DFT results

CrB-type calcium monosilicide (Cmcm, orthorhombic) | r²SCAN (remark: doubtful) | average v_F 3.564 10⁵ m/s